Computed values

[DFT (r2SCAN)] TcO2 [P21/c]: net spin moment = 0.0 Bohr magnetons per atom
[DFT (LDA)] lanthanum gallium germanide La2GaGe2 [Cmcm]: theoretical density = 6.99 g/cm^3, D(E_F) = 0.70 per eV per atom
[r2SCAN+U] sodium barium iron oxide Na2BaFeO5 [P4/nmm]: first-stage gravimetric O2 release capacity = 2.3 %
[r2SCAN+rVV10] PbS2C2N2 [C2/c]: theoretical density = 4.19 g/cm^3, decomposition energy (negative if stable) = 250 meV/atom, crystal binding energy relative to isolated atoms = 4.85 eV atom⁻¹; vs experiment: density = 3.82 g/cm³ (298 K)
[DFT (r2SCAN)] GeN2H2 [Fdd2]: incompressibility = 33 GPa
[r2SCAN+U] MnMo5O12 [P-1]: maximum local moment m_max = 3.64 Bohr magnetons, J_s = 0.74 T, abs((N_↑ − N_↓)/(N_↑ + N_↓)) at E_F = 100 %, energy advantage of parallel spin alignment over the best alternative arrangement = 33 meV per magnetic atom
[DFT (r2SCAN)] NaBa2NbO6 [Imm2]: enthalpy of formation = -2.6 eV atom⁻¹
[DFT (r2SCAN)] silver fluoride AgF2 [P41212]: enthalpy of formation = -1.3 eV atom⁻¹; vs experiment: AgF2 (Pbca): formation enthalpy = -360 kJ/mol, or -1.244 eV/atom (298 K)
[hybrid DFT (HSE06)] bismuth uranium oxide Bi2UO6 [P-3m1]: theoretical minimum direct band gap = 2.94 eV
[hybrid DFT (HSE06)] half-Heusler BeLiAs: theoretical band gap = 1.5 eV
[DFT (r2SCAN)] ThHoAsSe [P4/mmm]: theoretical density = 9.03 g/cm^3, D(E_F) = 0.541 per eV per atom
[DFT (r2SCAN)] potassium gold oxide K4Au2O [P-62m]: average volume per atom = 31 A^3/atom
[r2SCAN+U] nickel cobalt fluoride NiCoF6 [R-3]: average volume per atom = 12 A^3/atom
[r2SCAN+rVV10] VTl3Se2S2 [Fmm2]: theoretical density = 6.65 g/cm^3, decomposition energy (negative if stable) = -1 meV/atom, crystal binding energy relative to isolated atoms = 3.62 eV atom⁻¹
[DFT (r2SCAN)] copper cobalt manganese sulfide Cu2CoMnS4 [I-42m] (remark: the magnetic order is undecided): maximum local moment m_max = 3.70 Bohr magnetons, J_s = 0.24 T, abs((N_↑ − N_↓)/(N_↑ + N_↓)) at E_F = 72 %, energy advantage of parallel spin alignment over the best alternative arrangement = -69.9 meV per magnetic atom
[r2SCAN+D4] Ac2SbI3 [Pc]: net spin moment = 0.0 Bohr magnetons per atom